Simulation summary

- Fe5Cr4 in I4/mmm, #139: DFT-PBEsol near-Fermi-level density of states (DOS, window half-width ≈ 0.4 eV) 1.013 states/eV per atom, spin polarization near the Fermi level 11.42 %, max. atomic spin moment ms 2.059 μ_B
- HfTi6SiC4 in P-6m2, Ag substituting for Ti (site 2 of 3), 1 in 24: DFT-r2SCAN lattice parameter a 3.068 Å, c-axis lattice parameter 18.94 Å, ⟨dNN⟩ (dopant site, 3-fold coordination) 2.305 Å, relative change in volume per atom 0.308 %
- HgCd2Mg2SeTe4 in Cm, #8: DFT-PBEsol Voigt–Reuss–Hill shear modulus 13.10 GPa, VRH-averaged elastic modulus E 35.46 GPa, highest Γ-point phonon frequency of the simulation cell 277.2 cm-1, excess enthalpy over a mechanical mixture of Imm2 Cd4HgSeTe4 and Imm2 Mg4HgSeTe4 2.119 meV/atom, Poisson's ratio (Hill) 0.354, longitudinal wave speed cL in a polycrystal 3.268 km s⁻¹
- La2Pt3NiIn2 in P3m1: PET-OMat-S (machine-learned potential) Voigt–Reuss–Hill shear modulus 28.53 GPa, VRH-averaged elastic modulus E 77.12 GPa, single-crystal elastic constant C11 143.1 GPa, single-crystal elastic constant C12 90.24 GPa, single-crystal elastic constant C13 60.97 GPa, single-crystal elastic constant C33 97.70 GPa
- Cd5S2Se2Te in P1, #1, neutral Te antisite on the Se site (site 2 of 2), supercell of 30 atoms: DFT-r2SCAN average nearest-neighbor outward relaxation at the defect site 0.134 Å, largest displacement magnitude among host-lattice atoms 0.142 Å
- Zn3Zr in Pm-3m, #221: DFT-r2SCAN near-Fermi-level density of states (DOS, window half-width ≈ 0.4 eV) 0.609 states/eV per atom
- AgNi2La2 in P4/mbm, #127, (101) slab, 10.1 Å thick: DFT-PBEsol vacuum work function 2.8 eV
- Al2Y6N in Fm-3m, #225: r²SCAN+D3(BJ) near-Fermi-level density of states (DOS, window half-width ≈ 0.4 eV) 0.738 states/eV per atom
- AlTa2Hf2C3 in P63/mmc, #194, Hf-site Zr, 6.25% Zr substitution: BEEF-vdW near-Fermi-level density of states (DOS, window half-width ≈ 0.4 eV) 0.261 states/eV per atom
- CdZnS2 in P-4m2, (100) surface, 9.8 Å film: DFT-HSE06 IP 6.6 eV
- AlCoTi in P63/mmc, #194: EAM (force field) (remark: doubtful: it relaxed to a cell whose proportions differ from the given one's by over 8%) lowest optical phonon frequency at Γ (imaginary shown as negative) -47.85 cm-1
- RhCu5Al6 in Cmmm, (010) surface, 12.6 Å film: DFT-r2SCAN vacuum work function 4.7 eV
- NbTi2Ge6, (001)-oriented slab, ~14 Å thick ({0001} of the parent hexagonal lattice): HISS near-Fermi-level density of states (DOS, window half-width ≈ 0.2 eV) 0.470 states/eV per atom
- ZnCuLa4 in P4/mmm, #123, Cu-site Ni, site fraction 1/4: optB88-vdW (remark: doubtful: it includes the strain energy of another functional's geometry) substitution energy 0.1 eV
- delafossite AlAgO2 in R-3m, #166: DFT-r2SCAN strong-absorption edge at α = 10 × 10⁴ cm⁻¹ 3.386 eV, reflectance (589 nm) 17.66 %, RI at 589 nm 2.450, k at 589 nm 0.000, RI at 193 nm 0.927, k at 193 nm 1.136
- FeTiO4 in I-4m2, #119, Fe-site Os, site fraction 1/5: DFT-r2SCAN (remark: doubtful) substitution energy -0.2 eV
- TiCl2, nanosheet: DFT-HSE06 IP 4.5 eV
- Sn2Ag2Ba in I4/mmm, #139: DFT-r2SCAN computed band gap Eg 0.0 eV
- SrLaCuSe3 in P21/m, (010) surface, 8.2 Å film: SG4 IP 4.4 eV
- HgPb2S2I2 in C2/m, #12, (010) slab, 4.4 Å thick: HISS CBM depth below vacuum 3.2 eV
- ZrInSb2 in Amm2: DFT-PBEsol enthalpy of formation -0.4 eV atom⁻¹
- Ga2IrSr2 in C2/m, #12, neutral Ga self-interstitial, 30-site supercell, all Δμ = 0 relative to the elemental phases: DFT-PBEsol E_f 0.5 eV
- Ga2NbMg in P4/mmm, #123, Mg-site Al, site fraction 1/8: DFT-r2SCAN near-Fermi-level density of states (DOS, window half-width ≈ 0.4 eV) 0.486 states/eV per atom
- NiPd in C2/m, #12, (001) slab, 4.3 Å thick: DFT-r2SCAN near-Fermi-level density of states (DOS, window half-width ≈ 0.2 eV) 1.194 states/eV per atom, spin polarization near the Fermi level -73.65 %, max. atomic spin moment ms 0.913 μ_B
- Hf3S2Se2Te2 in C2, sheet, 2 layers: r²SCAN+D3(BJ) hole effective mass (harmonic mean over directions) 0.209 m₀
- Mg2ScSn3 in Cmmm: DFT (LDA) near-Fermi-level density of states (DOS, window half-width ≈ 0.2 eV) 0.447 states/eV per atom
- AuCuCs2Cl2Br4 in I4/mmm, #139, neutral Cs vacancy defect, supercell of 30 atoms: DD-RSH-CAM (remark: doubtful) net spin magnetisation per cell 1 μ_B
- Ge11Si in R3, #146, neutral Ge vacancy defect (site 4 of 7), supercell of 48 atoms, under silicon-rich conditions: AM05 (remark: doubtful: it includes the strain energy of another functional's geometry) E_f 2.3 eV
- A15 V3Ge in Pm-3n, Cr substituting for Ge, 12.5% Cr: OFR2 near-Fermi-level density of states (DOS, window half-width ≈ 0.4 eV) 1.139 states/eV per atom
- InPd2Hf in P4/mmm, #123, neutral Hf antisite on the In site, supercell of 32 atoms: DFT-r2SCAN average nearest-neighbor outward relaxation at the defect site -0.069 Å, largest displacement magnitude among host-lattice atoms 0.165 Å
- In2BeSiN4 in I-42m, #121: DFT-PBEsol hole effective mass (harmonic mean over directions) 0.388 m₀
- AlTi2N in P63/mmc, #194: LAK near-Fermi-level density of states (DOS, window half-width ≈ 0.4 eV) 0.421 states/eV per atom